DFT results

We ran rev-vdW-DF2 on the reaction cyclo[CH2CH2CH2CH2CH2CH]* → cyclo[CH2CH2CH2CH2CHCH]* + H* on Rh(111) and found that its d$_{TS}$(C-H), breaking bond is 1.22 Å, its magnitude of the imaginary frequency at the transition state in the rigid-slab approximation is 195 cm^-1, its total net Bader charge of the adsorbed species in the TS geometry is 0.05 e and its zero-point energy contribution to the forward activation barrier is -0.06 eV.
When the reaction Ru(CH2CHCHCH2)(PhEt)* → Ru(CH2CHCHCH)(PhEt)* + H* on Ru(10-11) (PhEt: ethylbenzene) is calculated with rev-vdW-DF2 (remark: the barrier may be far too high, as the path may not begin at the reactant's lowest pose), the d$_{TS}$(C-H), breaking bond is 1.55 Å, the magnitude of the imaginary frequency at the transition state in the rigid-slab approximation is 938 cm^-1, the total net Bader charge of the adsorbed species in the TS geometry is -0.72 e and the zero-point energy contribution to the forward activation barrier is -0.13 eV.
We ran rev-vdW-DF2 on the reaction Ir(hfac)* → Ir(CF3C(O)CC(CF3)O)* + H* on Ir(211) (hfac: hexafluoroacetylacetonate) and found that its d$_{TS}$(C-H), breaking bond is 1.48 Å, its magnitude of the imaginary frequency at the transition state in the rigid-slab approximation is 827 cm^-1, its total net Bader charge of the adsorbed species in the TS geometry is -0.66 e and its zero-point energy contribution to the forward activation barrier is -0.16 eV.
We ran rev-vdW-DF2 on dissociation of adsorbed C$_2$H$_4$ into CH$_2$CH* and H* on Si-terminated C54 TiSi$_2$(111) and found that its d$_{TS}$(C-H), breaking bond is 1.69 Å, its magnitude of the imaginary frequency at the transition state in the rigid-slab approximation is 905 cm^-1, its total net Bader charge of the adsorbed species in the TS geometry is -1.53 e and its zero-point energy contribution to the forward activation barrier is -0.15 eV.
We ran rev-vdW-DF2 on the step in which adsorbed CH$_2$CH and adsorbed O react to give adsorbed CH$_2$C and adsorbed OH on Ni(111) and found that its d$_{TS}$(C-H), breaking bond is 1.39 Å, its forming H-O bond distance at the TS is 1.31 Å, its magnitude of the imaginary frequency at the transition state in the rigid-slab approximation is 1533 cm^-1, its total net Bader charge of the adsorbed species in the TS geometry is -1.05 e and its zero-point energy contribution to the forward activation barrier is -0.13 eV.
We ran rev-vdW-DF2 on the reaction CH3NCH2* → CH3NCH* + H* on Mo/N-terminated β-Mo2N(001) and found that its d$_{TS}$(C-H), breaking bond is 1.74 Å, its magnitude of the imaginary frequency at the transition state in the rigid-slab approximation is 645 cm^-1, its total net Bader charge of the adsorbed species in the TS geometry is -1.00 e and its zero-point energy contribution to the forward activation barrier is -0.10 eV.
We ran rev-vdW-DF2 on the reaction Mo(Cp)* → Mo(cyclo[CCHCHCHCH])* + H* on Mo(110) (remark: the barrier may be too low, as DFT didn't follow the whole path) and found that its d$_{TS}$(C-H), breaking bond is 1.82 Å, its magnitude of the imaginary frequency at the transition state in the rigid-slab approximation is 599 cm^-1, its total net Bader charge of the adsorbed species in the TS geometry is -0.92 e and its zero-point energy contribution to the forward activation barrier is -0.15 eV.
We ran rev-vdW-DF2 on the reaction Ni(dmap)* → Ni(CH3N(CH3)CH2C(CH3)O)* + H* on Ni/Si-terminated NiSi(111) (dmap: 1-dimethylamino-2-propoxide) (remark: the barrier may be too low, as DFT didn't follow the whole path) and found that its d$_{TS}$(C-H), breaking bond is 1.95 Å, its magnitude of the imaginary frequency at the transition state in the rigid-slab approximation is 356 cm^-1, its total net Bader charge of the adsorbed species in the TS geometry is -1.05 e and its zero-point energy contribution to the forward activation barrier is -0.19 eV.
When conversion of the ring species cyclo[CH(CH$_2$CH$_3$)CH$_2$CH$_2$CH$_2$CH$_2$]* to cyclo[C(CH$_2$CH$_3$)CH$_2$CH$_2$CH$_2$CH$_2$]* with release of H* onto Al/Ni-terminated NiAl(110) is calculated with rev-vdW-DF2 (remark: the barrier may be too low, as DFT didn't follow the whole path), the d$_{TS}$(C-H), breaking bond is 2.35 Å, the magnitude of the imaginary frequency at the transition state in the rigid-slab approximation is 43 cm^-1, the total net Bader charge of the adsorbed species in the TS geometry is -0.26 e and the zero-point energy contribution to the forward activation barrier is -0.26 eV.
When *CH$_3$NC(CH$_3$)(O)NCH$_3$ → *CH$_3$NC(CH$_3$)(O)NCH$_2$ + *H over Co(0001) is calculated with rev-vdW-DF2, the d$_{TS}$(C-H), breaking bond is 1.44 Å, the magnitude of the imaginary frequency at the transition state in the rigid-slab approximation is 846 cm^-1, the total net Bader charge of the adsorbed species in the TS geometry is -1.44 e and the zero-point energy contribution to the forward activation barrier is -0.16 eV.
When the reaction cyclo[CH2CH2CH2CHCH]* → cyclo[CH2CH2CHCHCH]* + H* on Ni-terminated δ-Ni2Si(100) (axes b < a < c) is calculated with rev-vdW-DF2, the d$_{TS}$(C-H), breaking bond is 1.54 Å, the magnitude of the imaginary frequency at the transition state in the rigid-slab approximation is 812 cm^-1, the total net Bader charge of the adsorbed species in the TS geometry is -0.18 e and the zero-point energy contribution to the forward activation barrier is -0.16 eV.
We ran rev-vdW-DF2 on the reaction Sc(Me-amd)Cp2* → Sc(cyclo[CCHCHCHCH])(Me-amd)(Cp)* + H* on Al/Sc-terminated Al3Sc(111) (Me-amd: N,N'-dimethylacetamidinate) (remark: a lower path, on which other bonds change too, may exist) and found that its d$_{TS}$(C-H), breaking bond is 1.65 Å, its magnitude of the imaginary frequency at the transition state in the rigid-slab approximation is 760 cm^-1, its total net Bader charge of the adsorbed species in the TS geometry is -1.03 e and its zero-point energy contribution to the forward activation barrier is -0.25 eV.
We ran rev-vdW-DF2 on the elementary step Ti(C$_2$H$_5$)I$_3$* → Ti(C$_2$H$_4$)I$_3$* + H* on the Al-terminated (110) surface of γ-TiAl (remark: further bonds break past the saddle) and found that its d$_{TS}$(C-H), breaking bond is 1.60 Å, its magnitude of the imaginary frequency at the transition state in the rigid-slab approximation is 405 cm^-1, its total net Bader charge of the adsorbed species in the TS geometry is -1.38 e and its zero-point energy contribution to the forward activation barrier is -0.12 eV.
When the reaction HCHO* → HCO* + H* on Cu(111) is calculated with rev-vdW-DF2, the d$_{TS}$(C-H), breaking bond is 1.57 Å, the magnitude of the imaginary frequency at the transition state in the rigid-slab approximation is 913 cm^-1, the total net Bader charge of the adsorbed species in the TS geometry is -0.43 e and the zero-point energy contribution to the forward activation barrier is -0.17 eV.
We ran rev-vdW-DF2 on the elementary step CH$_2$NH$_2$* + * → CHNH$_2$* + H* on NbSi$_2$(10$\bar{1}$2) with Si termination (remark: the surface itself rearranges) and found that its d$_{TS}$(C-H), breaking bond is 1.70 Å, its magnitude of the imaginary frequency at the transition state in the rigid-slab approximation is 995 cm^-1, its total net Bader charge of the adsorbed species in the TS geometry is -1.04 e and its zero-point energy contribution to the forward activation barrier is -0.18 eV.
When CH$_3$CHCH$_2$* → CH$_3$CCH$_2$* + H* on N/Ti-terminated TiN(100) is calculated with rev-vdW-DF2, the d$_{TS}$(C-H), breaking bond is 1.53 Å, the magnitude of the imaginary frequency at the transition state in the rigid-slab approximation is 955 cm^-1, the total net Bader charge of the adsorbed species in the TS geometry is -0.18 e and the zero-point energy contribution to the forward activation barrier is -0.15 eV.
We ran rev-vdW-DF2 on the reaction Zr(CH3)* → Zr(CH2)* + H* on Si-terminated ZrSi2(021) (axes c < a < b) (remark: the barrier may be too low, as DFT didn't follow the whole path) and found that its d$_{TS}$(C-H), breaking bond is 1.56 Å, its magnitude of the imaginary frequency at the transition state in the rigid-slab approximation is 1085 cm^-1, its total net Bader charge of the adsorbed species in the TS geometry is 0.12 e and its zero-point energy contribution to the forward activation barrier is -0.08 eV.